First-principles data

Within r²SCAN, Na3Si2NH4F20 [P1] is found to have a ρ_calc of 2.40 g cm⁻³ and a cohesive energy per atom of 3.79 eV atom⁻¹.
Within PBEsol+DMFT at 600 K with a fixed double counting, paramagnetic, Ti3Cr2PdGe3 [Amm2] (double counting: fixed, kelvin: 600) is found to have a DMFT spectral gap in the paramagnetic state of 0.0 eV, a m*/m_DFT from DMFT of 1.70, a DMFT Sommerfeld coefficient C_el/T per formula unit of 30.7 mJ/(mol K²), a DMFT persistent local moment of 1.00 Bohr magnetons and an instantaneous local moment (DFT+DMFT) of 2.33 Bohr magnetons.